Formula & Symmetry & Case & Method & Remark & Result \\
\hline
ZnIn8 & I4/mmm, #139 & - & SevenNet-l3i5 (machine-learned potential) & - & cell volume per atom 26.6 Å3/atom \\
TiSnSSe3 & Cm, #8 & biaxially strained by -1% in the (100) plane & rev-vdW-DF2 & - & density of states N(E) averaged over approximately E_F ± 0.2 eV 0.262 states/eV per atom; energy difference ΔE with respect to the unstrained lattice 1.609 meV/atom; mean in-plane normal stress in the tension-positive convention -1.090 GPa \\
VMo3Au2 & P1, #1 & same cell size and shape as Nb3VAu2 & HSE & - & density of states N(E) averaged over approximately E_F ± 0.2 eV 0.504 states/eV per atom \\
Cu5Al3 & P3m1, #156 & - & r²SCAN & doubtful & density of states N(E) averaged over approximately E_F ± 0.2 eV 0.316 states/eV per atom \\
TaNb2Cr4Mo & Pmmm, #47 & - & LAK & doubtful: it includes the strain energy of another functional's geometry & ΔH_f 0.46 eV atom⁻¹ \\
CdSc2SnO6 & R3, #146 & -1% uniaxial strain parallel to [0001] & r²SCAN & - & unit cell dimension a 5.448 Å; c 14.41 Å; mass density 5.607 g/cm³; mean distance to the closest neighbouring atom 2.073 Å; shortest bond length from Sc to its first coordination sphere 2.057 Å; longest Sc–neighbour distance in the first coordination sphere 2.211 Å \\
Co2NiSi2 & P3m1 & - & r²SCAN & doubtful: it includes the strain energy of another functional's geometry & ΔH_f -0.02 eV atom⁻¹ \\
CoCu & Pmma & at 20 GPa & PET-OMat-S (machine-learned potential) & - & cell volume per atom 10.4 Å3/atom \\
CdTiN2 & Pna21, #33 & same cell size and shape as ZnTiN2 & GGA-PBEsol & doubtful: two programs disagree under PBEsol & electron band mass 1.10 mₑ \\
half-Heusler TiPtGe & F-43m, #216 & biaxially strained by -1.2% in the (110) plane & TASK & doubtful & electron band mass 0.58 mₑ \\
B2Al5As4Sb3 & R3m, #160 & - & vdW-DF2 & doubtful: it includes the strain energy of another functional's geometry & ΔH_f -0.10 eV atom⁻¹ \\
Cu2CdSiSe2Te2 & C2 & - & HSE & - & calculated min. direct gap 1.371 eV \\